Calculated properties

When HfRhSn in P-62c, no. 190 (r²SCAN geometry) is calculated with r²SCAN+SOC, the Sharvin conductance per unit area through the (0001) plane is 0.332 ×10¹⁵ S/m², the Sharvin conductance per unit area through the (10-10) plane is 0.115 ×10¹⁵ S/m², the Sharvin conductance per unit area through the (11-20) plane is 0.118 ×10¹⁵ S/m² and the Sharvin conductance per unit area through the (10-11) plane is 0.235 ×10¹⁵ S/m².
We ran r²SCAN on an O atom (bonded to 1 In, 1 Ga and 1 Zn; 2.85 Å from the defect) at an O vacancy holding one H (charge +1; as H on metal; the missing O was bonded to 1 In, 1 Ga and 1 Zn; nearest metals Ga at 1.6 Å, In at 2.1 Å, Zn at 2.4 Å, Zn at 3.2 Å and Zn at 3.3 Å) in amorphous InGaZnO_x (In/Ga/Zn molar ratio 1/1/2) (remark: such values missed their lab check; a learned potential made the glass) and found that its ¹⁷O NMR quadrupolar coupling parameter C_Q is 5.85 MHz and its electric field gradient asymmetry parameter is 0.47.
When the gas-phase reaction GeCl4(PMe3) → GeCl4 + PMe3 is calculated with PBE0-D3(BJ), the length of the Ge-P bond to the dissociating ligand before dissociation is 2.446 Å, the total Wiberg-Mayer bond order to the leaving ligand is 0.61, the compliance-based force constant of the bond that breaks is 91 N/m, the net charge on the dissociating ligand in the undissociated reactant from Bader analysis is 0.37 e and the electronic dissociation energy to frozen fragments is 181 kJ mol⁻¹.
We ran transition-state theory on r²SCAN+rVV10 on the reaction Hf(OtBu)4 → C16H35HfO4* + H* (by C-H scission; Hf(OtBu)4 = tetrakis(tert-butoxo)hafnium) at a full inhibitor layer of bis(dimethylamino)dimethylsilane (bound by SiMe2(NMe2)2 → SiC4H12N* + C2H6N*; 1.3 per nm²), less one molecule per cell, on bare W(110) (1.48 nm² cell, gas at 10 Pa) (remark: not checked against measurements; assumes that the H is carried off; crowded by its periodic images; with estimated vibrations) and found that its log10 of the net rate per site in s⁻¹ at 150 °C, ignoring competing reactions is 2.0, its log10 of the net rate per site in s⁻¹ at 250 °C, ignoring competing reactions is 0.2 and its log10 of the net rate per site in s⁻¹ at 350 °C, ignoring competing reactions is -1.0.
When H_i defect in amorphous In-Zn oxide, cation ratio In:Zn = 1:3 (structure 6, 153 atoms per cell) is calculated with r²SCAN (remark: a learned potential made the glass; not checked against measurements; the RPA puts such levels lower in energy), the charge transition level ε(+1/-1) below the CBM using the lowest-energy site of each charge state (-1 state restricted to the hydride) is -1.43 eV.
We ran HSE06 on r²SCAN geometries on an O atom (bonded to 1 In, 2 Ga and 1 Zn; 3.73 Å from the defect) at interstitial H (charge +1; as a hydroxyl; nearest metals Ga at 2.3 Å, Zn at 2.5 Å, Zn at 2.6 Å, Ga at 2.6 Å and Zn at 2.8 Å) in amorphous InGaZnO4 (cooled at 270 K/ps) (remark: such values missed their lab check; a learned potential made the glass; includes a lasting rearrangement of the glass) and found that its ¹⁷O NMR quadrupolar coupling parameter C_Q is 3.83 MHz.
We ran r²SCAN ΔSCF on r²SCAN+rVV10 geometries on a surface O atom (bonded to Zn, and to Sn of the adsorbate; accepting an H bond from O; 0.5 Å above the adsorbate-free surface's top heavy atom) beside the adsorbed product of the step O-H* + Sn(NMe2)4 → O-Sn(NMe2)3* + HNMe2 on hydroxyl-terminated wurtzite ZnO(0001) with bridging OH at a surface density of 5.6 nm⁻² (surface coverage 0.92 nm⁻²) (remark: its lab check passed, but had no case like this; the slab has an unscreened polarization field; the slab's own field lowers the top's lines by roughly 0.2 eV against the substrate's; the product may have lower forms) and found that its O 1s core ionization energy (relative to the vacuum level of the surface with no adsorbate, calibrated using one experimental peak) is 532.21 eV, its O 1s relative binding energy (substrate line set to zero) is -1.06 eV and its initial-state contribution to the O 1s core-level shift relative to the substrate peak is -1.08 eV.
We ran B2GP-PLYP-D3(BJ)//ωB97X-D3(BJ) on the gas-phase dissociative electron attachment e⁻ + SiH2(OMe2) → SiH2⁻ + Me2O (remark: not checked against measurements) and found that its thermochemical threshold at 0 K is -0.18 eV.